Calculated properties

When LiNi3 [Pm-3m] is calculated with r2SCAN meta-GGA, the volume is 10.5 Å³ per atom. When Sn2Cu2Ni [P-6m2] is calculated with PET-OMat-S (machine-learned potential), the volume is 16.7 Å³ per atom. When Bi2Ni [C2/m] (P = 0.5 GPa) is calculated with HSEsol, the volume is 22.5 Å³ per atom. When RuCoCaGe2 [I-4m2] is calculated with vdW-DF3-opt1, the volume is 16.8 Å³ per atom.